DFT results

[r2SCAN+rVV10] rhombohedral NaAgCaPbCl₆ (R3): ΔE_mix vs. R3 Na₂CaPbCl₆ and R3 Ag₂CaPbCl₆ = 2.136 meV/atom